According to r2SCAN shifted to the HSE06 gap, Bi₂ScO₄F (P4/mmm) has a refractive index at long wavelengths of 2.20, an electronic permittivity of 4.86, a refractive index at 589 nm of 2.29, a birefringence at long wavelengths of 0.038, a birefringence at 589 nm of 0.086 and an onset of direct absorption at 1 per μm of 2.75 eV.
According to r2SCAN shifted to the HSE06 gap, Ag₈TiS₆ (Pmn2₁) has a refractive index at long wavelengths of 2.87, an electronic permittivity of 8.25, a refractive index at 589 nm of 3.48, a birefringence at long wavelengths of 0.043, a birefringence at 589 nm of 0.234 and an onset of direct absorption at 1 per μm of 1.77 eV.
At the r2SCAN+rVV10 shifted to the HSE06 gap level, RbTiCl5 (Imm2) shows a refractive index at long wavelengths of 1.71, an electronic permittivity of 2.93, a refractive index at 589 nm of 1.77, a birefringence at long wavelengths of 0.067, a birefringence at 589 nm of 0.087 and a Abbe number of 16.
At the r2SCAN+U+rVV10 shifted to the HSE06 gap level, Fe(CF₃SO₃)₂·6H₂O (P-1) shows a refractive index at long wavelengths of 1.50, an electronic permittivity of 2.24, a refractive index at 589 nm of 1.51, a birefringence at long wavelengths of 0.063, a birefringence at 589 nm of 0.065 and a Abbe number of 73.
According to r2SCAN+U shifted to the HSE06 gap, BaZnMoF₇ (P2₁/c) has a refractive index at long wavelengths of 1.61, an electronic permittivity of 2.59, a refractive index at 589 nm of 1.62, a birefringence at long wavelengths of 0.011, a birefringence at 589 nm of 0.012 and a Abbe number of 63.
At the r2SCAN+rVV10 shifted to the HSE06 gap level, Zn₂AsBr (I-42d) shows a refractive index at long wavelengths of 2.49, an electronic permittivity of 6.20, a refractive index at 589 nm of 2.72, a birefringence at long wavelengths of 0.069, a birefringence at 589 nm of 0.080 and an onset of direct absorption at 1 per μm of 2.34 eV.
According to r2SCAN shifted to the HSE06 gap, KVO₃ (Pbcm) has a refractive index at long wavelengths of 1.87, an electronic permittivity of 3.48, a refractive index at 589 nm of 1.91, a birefringence at long wavelengths of 0.158, a birefringence at 589 nm of 0.167 and a Abbe number of 25. In experiments on KVO3 (Pbcm), the refractive index is 1.842 (at 589 nm, middle principal value) and the size of the birefringence is 0.142.
According to r2SCAN+rVV10 shifted to the HSE06 gap, C₈H₁₂Cl₂N₂O₂ (P-1) has a refractive index at long wavelengths of 1.67, an electronic permittivity of 2.77, a refractive index at 589 nm of 1.69, a birefringence at long wavelengths of 0.136, a birefringence at 589 nm of 0.148 and a Abbe number of 43.
At the r2SCAN+rVV10 shifted to the HSE06 gap level, C₂₀H₂₂N₂O₁₀ (P-1) shows a refractive index at long wavelengths of 1.78, an electronic permittivity of 3.15, a refractive index at 589 nm of 1.84, a birefringence at long wavelengths of 0.373, a birefringence at 589 nm of 0.479 and a Abbe number of 13.
According to r2SCAN+rVV10 shifted to the HSE06 gap, LiAgCaBr₄ (Imma) has a refractive index at long wavelengths of 1.84, an electronic permittivity of 3.40, a refractive index at 589 nm of 1.88, a birefringence at long wavelengths of 0.050, a birefringence at 589 nm of 0.055 and a Abbe number of 30.
According to r2SCAN shifted to the HSE06 gap, K₂SiH₅F (I4mm) has a refractive index at long wavelengths of 1.61, an electronic permittivity of 2.59, a refractive index at 589 nm of 1.64, a birefringence at long wavelengths of 0.029, a birefringence at 589 nm of 0.034 and a Abbe number of 36.
At the r2SCAN+U shifted to the HSE06 gap level, LiMnP₃O₉ (P2₁2₁2₁) shows a refractive index at long wavelengths of 1.62, an electronic permittivity of 2.63, a refractive index at 589 nm of 1.63, a birefringence at long wavelengths of 0.004, a birefringence at 589 nm of 0.004 and a Abbe number of 77.
At the r2SCAN shifted to the HSE06 gap+SOC level, KPb₂BiCl₈ (P2/m) shows a refractive index at long wavelengths of 2.01, an electronic permittivity of 4.04, a refractive index at 589 nm of 2.12, a birefringence at long wavelengths of 0.060, a birefringence at 589 nm of 0.080 and a Abbe number of 10.
According to r2SCAN shifted to the HSE06 gap, Pr₂Mn₂O₃Se₂ (I4/mmm) has a refractive index at long wavelengths of 2.37, an electronic permittivity of 5.62, a refractive index at 589 nm of 2.48, a birefringence at long wavelengths of 0.096, a birefringence at 589 nm of 0.131 and an onset of direct absorption at 1 per μm of 3.12 eV.
According to r2SCAN+U shifted to the HSE06 gap, NiPd₂F₉ (P321) has a refractive index at long wavelengths of 2.98, an electronic permittivity of 8.90, a birefringence at long wavelengths of 1.169, a birefringence at 589 nm of 1.427, an onset of direct absorption at 1 per μm of 0.72 eV and a theoretical onset above band gap of 0.00 eV.
At the r2SCAN+U shifted to the HSE06 gap level, BaCo3(CO3)4 (R3) shows a refractive index at long wavelengths of 1.75, an electronic permittivity of 3.05, a refractive index at 589 nm of 1.77, a birefringence at long wavelengths of 0.175, a birefringence at 589 nm of 0.186 and a Abbe number of 49.